| Compound | Space group | System | Theory | Remark | Isotropic hyperfine coupling A$_{iso}$ of the ⁷³Ge nucleus [MHz] | Anisotropic ⁷³Ge hyperfine coupling constant b (A∥ = a + 2b) [MHz] |
|---|---|---|---|---|---|---|
| diamond-cubic germanium | - | N-In pair (N$_{\mathrm{Ge}}$–In$_{\mathrm{Ge}}$), at the measured lattice, charge -1, spin 1/2, about C3v symmetry, nucleus: Ge with 4 Ge at 2.45 to 2.47 Å, 6.36 Å from the atom with the most spin, mean of 6 alike | hybrid DFT (HSE06) | the cell is far too small for this state; sensitive to the k-mesh; the isotropic part lacks core polarization | -17.7 | -0.42 |
| zincblende Si$_{0.5}$Ge$_{0.5}$ | F$\bar{4}$3m, cubic | Re at the Si position, an ordered alloy, charge 0, spin 1/2, about D2d symmetry, nucleus: Ge with 4 Si at 2.40 Å, 6.05 Å from the atom with the most spin, mean of 4 alike | DD-PBE0 on HSE06 geometries | the isotropic part lacks core polarization | 0.50 | 0.13 |